crystal & space group & method & ΔHf [eV per atom] \\
\hline
Sr2Pd2Pb & C2/c & DFT-r2SCAN & -0.68 \\